First-principles data

the reaction Rh(cyclo[CH2CH2CHCHCH2CHCHCH])(EtCp)* → Rh(EtCp)* + cyclo[CH2CH2CHCHCH2CHCHCH]* on Rh(100) was studied in optB88-vdW//rev-vdW-DF2 (remark: this method puts whole depositions too far uphill; a bond is so stretched that an adsorbate may be little more than its pieces), where its reaction energy with each species adsorbed separately equals -0.64 eV.